Task: estimate the harmonic transition-state theory on RPBE//rev-vdW-DF2 result for the reaction BI* + H* → HI* + B* on Mo(321) (remark: only an estimate, as no saddle converged).
Answer: log10 of the forward rate coefficient in s⁻¹ per surface site at 200 °C, for unit coverages of the reactants 2.4, log10 of the forward rate coefficient in s⁻¹ per surface site at 300 °C, for unit coverages of the reactants 4.4 and log10 of the forward rate coefficient in s⁻¹ per surface site at 400 °C, for unit coverages of the reactants 5.8

Task: estimate the harmonic transition-state theory on r2SCAN+rVV10//rev-vdW-DF2 result for the reaction CH2OH* → CH2* + OH* on Rh(111) (remark: the same calculation in rev-vdW-DF2 missed its lab check on barriers; the slab's lower magnetic state isn't used).
Answer: log₁₀ of the forward rate constant k_f (s⁻¹) at 200 °C 4.0, log₁₀ of the forward rate constant k_f (s⁻¹) at 300 °C 5.6, log₁₀ of the forward rate constant k_f (s⁻¹) at 400 °C 6.8 and log10 of the reverse reaction rate per site in s⁻¹ at unit coverages and 300 °C 0.4

Q: What does harmonic transition-state theory on r2SCAN+rVV10//rev-vdW-DF2 give for the reaction Si(CH3)2(OC(CF3)(CHC(CF3)(O)))* → hfac* + Si(CH3)2* on Ru(0001) (hfac: hexafluoroacetylacetonate) (remark: the same calculation in rev-vdW-DF2 missed its lab check on barriers)?
A: The log₁₀ of the forward rate constant k_f (s⁻¹) at 200 °C is 8.7, the log₁₀ of the forward rate constant k_f (s⁻¹) at 300 °C is 9.6, the log₁₀ of the forward rate constant k_f (s⁻¹) at 400 °C is 10.1 and the log10 of the reverse reaction rate per site in s⁻¹ at unit coverages and 300 °C is 8.7.

Q: What does harmonic transition-state theory on rev-vdW-DF2 give for the elementary step *RhCl(PF₃)₂ + *SiCl₃ → *Rh(PF₃)₂ + *SiCl₄ on the Si-terminated RhSi(011) surface (MnP structure, b < a < c) (remark: this method missed its lab check on barriers; further bonds break past the saddle)?
A: The log10 of the forward rate coefficient in s⁻¹ per surface site at 200 °C, for unit coverages of the reactants is 0.2, the log10 of the forward rate coefficient in s⁻¹ per surface site at 300 °C, for unit coverages of the reactants is 2.4, the log10 of the forward rate coefficient in s⁻¹ per surface site at 400 °C, for unit coverages of the reactants is 4.0 and the log10 of the reverse reaction rate per site in s⁻¹ at unit coverages and 300 °C is 9.5.

Task: estimate the harmonic transition-state theory on optB88-vdW//rev-vdW-DF2 result for AlH₂Cl* → AlH₂* + Cl* on W(110) (remark: the same calculation in rev-vdW-DF2 missed its lab check on barriers; the barrier may be far too high, as the path may not begin at the reactant's lowest pose).
Answer: log₁₀ of the forward rate constant k_f (s⁻¹) at 200 °C 5.2, log₁₀ of the forward rate constant k_f (s⁻¹) at 300 °C 6.5, log₁₀ of the forward rate constant k_f (s⁻¹) at 400 °C 7.4, log10 of the reverse reaction rate per site in s⁻¹ at unit coverages and 300 °C 7.2 and log10 of the probability of reaction per surface impingement from the gas at 300 °C 0.0

Task: estimate the harmonic transition-state theory on rev-vdW-DF2 result for the surface reaction SiH₂F* → SiHF* + H* on the Si-terminated PtSi(011) surface (axes b < a < c) (remark: this method missed its lab check on barriers).
Answer: log₁₀ of the forward rate constant k_f (s⁻¹) at 200 °C 7.8, log₁₀ of the forward rate constant k_f (s⁻¹) at 300 °C 8.5, log₁₀ of the forward rate constant k_f (s⁻¹) at 400 °C 9.0 and log10 of the reverse reaction rate per site in s⁻¹ at unit coverages and 300 °C 6.0

Task: estimate the harmonic transition-state theory on rev-vdW-DF2 result for CCCC dissociation into CCC and atomic C on the Al-terminated (001) surface of θ-CuAl₂ (remark: this method missed its lab check on barriers; a much lower path may exist).
Answer: log₁₀ of the forward rate constant k_f (s⁻¹) at 200 °C -1.5, log₁₀ of the forward rate constant k_f (s⁻¹) at 300 °C 1.0 and log₁₀ of the forward rate constant k_f (s⁻¹) at 400 °C 2.8

Q: What does harmonic transition-state theory on optB88-vdW//rev-vdW-DF2 give for the surface reaction C₂H₅_ads → C₂H₄_ads + H_ads on NiSi(111), Ni/Si termination (remark: the same calculation in rev-vdW-DF2 missed its lab check on barriers)?
A: The log₁₀ of the forward rate constant k_f (s⁻¹) at 200 °C is -3.7, the log₁₀ of the forward rate constant k_f (s⁻¹) at 300 °C is -1.0, the log₁₀ of the forward rate constant k_f (s⁻¹) at 400 °C is 1.0 and the log10 of the reverse reaction rate per site in s⁻¹ at unit coverages and 300 °C is -2.3.

Q: What does harmonic transition-state theory on r2SCAN+rVV10//rev-vdW-DF2 give for the reaction Si(CH3)3(OC(CF3)(CHC(CF3)(O)))* → hfac* + Si(CH3)3* on Ir(111) (hfac: hexafluoroacetylacetonate) (remark: the same calculation in rev-vdW-DF2 missed its lab check on barriers)?
A: The log₁₀ of the forward rate constant k_f (s⁻¹) at 200 °C is -0.8, the log₁₀ of the forward rate constant k_f (s⁻¹) at 300 °C is 1.6, the log₁₀ of the forward rate constant k_f (s⁻¹) at 400 °C is 3.2, the log10 of the reverse reaction rate per site in s⁻¹ at unit coverages and 300 °C is 0.7 and the log10 of the probability of reaction per surface impingement from the gas at 300 °C is 0.0.

Q: What does harmonic transition-state theory on optB88-vdW//rev-vdW-DF2 give for the reaction CH2* → CH* + H* on Mo/Si-terminated tetragonal MoSi2(110) (remark: the same calculation in rev-vdW-DF2 missed its lab check on barriers)?
A: The log₁₀ of the forward rate constant k_f (s⁻¹) at 200 °C is 11.9, the log₁₀ of the forward rate constant k_f (s⁻¹) at 300 °C is 12.2, the log₁₀ of the forward rate constant k_f (s⁻¹) at 400 °C is 12.3 and the log10 of the reverse reaction rate per site in s⁻¹ at unit coverages and 300 °C is 6.2.

Task: estimate the harmonic transition-state theory on RPBE//rev-vdW-DF2 result for the reaction MoF4* → MoF3* + F* on Si-terminated Mo3Si(110) (remark: a bond is so stretched that an adsorbate may be little more than its pieces).
Answer: log₁₀ of the forward rate constant k_f (s⁻¹) at 200 °C 10.8, log₁₀ of the forward rate constant k_f (s⁻¹) at 300 °C 11.1 and log₁₀ of the forward rate constant k_f (s⁻¹) at 400 °C 11.3